[mBJ] Zn₂HfGeO₆ (#146): conduction-band effective mass = 0.40 m_0
[PBEsol] CrTiHfN₃ (#156), under uniaxial strain of +2.4% in the [0001] direction: volume per atom = 9.8 Å3/atom
[WC] Ta2VTiSi4 (Pmm2), +6.75% shear strain between [010] and [001]: electronic density of states near the Fermi level (within about 0.2 eV) = 0.491 states/eV per atom
[PBEsol] Li₂BiAsO₆ (#83): volume per atom = 11.1 Å3/atom
[PBEsol] MgZnO2 (P3m1): computed VBM–CBM gap = 1.63 eV [observed: Mg0.5Zn0.5O (alloy): band gap = 4.5 eV (film)]
[EAM (force field)] CoNi₂Pd₂ (#160): lowest zone-centre optic mode frequency (negative when imaginary) = 57.20 cm-1
[PBEsol] 2H-GaAs: arithmetic mean of the Voigt and Reuss shear moduli = 40.99 GPa, E_VRH = 103.1 GPa, energy relative to zinc blende = 11.62 meV per atom [observed: GaAs (F-43m): Young's modulus = 117 GPa; GaAs (zincblende, F-43m): shear modulus = 48.8 GPa (isotropic polycrystal average)]
[MACE-MPA-0+D3(BJ) (machine-learned potential)] ordered Hg₀.₅Zn₀.₅Se (#186): incompressibility = 53 GPa
[PBEsol] CrMoN₂ (#164): lowest zone-centre optic mode frequency (negative when imaginary) = 183.3 cm-1
[PBEsol] Pt2ZnAg (P4/mmm), -3% biaxial strain in the (001) plane: mean in-plane stress σ∥ (positive = tensile) = -6.578 GPa
[r²SCAN] Ag3In4Sb (Pm): computed VBM–CBM gap = 0.00 eV
[LDA] ordered Hf₀.₅Zr₀.₅N (#12): electronic density of states near the Fermi level (within about 0.4 eV) = 0.313 states/eV per atom
[MACE-MPA-0 (machine-learned potential)] Hf₃VN₄ (#221), using the Hf₃TiN₄ cell parameters: incompressibility = 257 GPa
[PBE0@PBE] Ga₃Te₂Se, free-standing 2D crystal, biaxial strain ε∥ = +3% (remark: doubtful): E_vac − E_CBM = 3.58 eV
[PBEsol] In₂AlAs₃ (#119), using the In₂AlP₃ cell parameters (remark: without LO-TO splitting): highest optical phonon frequency at Γ = 386 cm-1
[PBE+D3] CdZn₃S₂Te₂ (#35), under biaxial strain of +2% in the (010) plane: volume per atom = 26.4 Å3/atom